crystal  system  theory  remark  coverage-induced shift of the transition-state energy from its clean-surface value, both relative to the gas phase [eV]
the reaction RuO4* → RuO3* + O* on Ru(0001) precovered with 7.9 CO per nm²  1.02 nm² cell  r²SCAN+rVV10//rev-vdW-DF2  the same calculation in rev-vdW-DF2 missed its lab check on clean surfaces' barriers; the clean surface's value is doubtful; the top lies below the separated reactants or products  1.12
reaction Mo(CH2CHCH2)Cp(CO)2* → Mo(CH2CHCH2)(CO)2* + (Cp)* on Mo(110) precovered with 4.6 H per nm²  in-plane cell area 1.75 nm²  r²SCAN+rVV10//rev-vdW-DF2  the same calculation in rev-vdW-DF2 missed its lab check on clean surfaces' barriers; DFT didn't follow the whole path; the clean surface's value is doubtful  0.41